Computed values

ditantalum silicide (Ta2Si) [I4/mcm], unsupported 1.76-nm-thick nanosheet with (101) faces, made, 27 atomic layers thick, terminated on each side by Ta 0.34 Å above the next Si plane before relaxation, current in the [1-1-1] direction at 300 K
functional: PBEsol + non-self-consistent spin-orbit coupling on rescaled r2SCAN geometries
remark: not checked against measurements
ballistic conductance per width: 4.45 G₀/nm
ballistic conductance per cross-sectional area: 0.197 ×10¹⁵ S/m²
ratio to the bulk's ballistic conductance per area: 0.668
ratio to the bulk's conductivity (at the same constant relaxation time): 0.290

niobium arsenide (NbAs) [I4_1md], unsupported 2.95-nm-thick nanosheet with (001) faces, made, asymmetric slab of 20 atomic layers, ordered O adlayer (8.3 atoms/nm²) on the Nb-terminated top surface, 300 K, transport along the lower-conductivity in-plane <100> direction
functional: r²SCAN
remark: not checked against measurements
ballistic conductance per width (Fermi level shifted by -0.2 eV): 9.38 G₀/nm
ballistic conductance per width (Fermi level shifted by -0.1 eV): 7.40 G₀/nm
ballistic conductance per width (Fermi level shifted by +0.1 eV): 6.23 G₀/nm
ballistic conductance per width (Fermi level shifted by +0.2 eV): 8.41 G₀/nm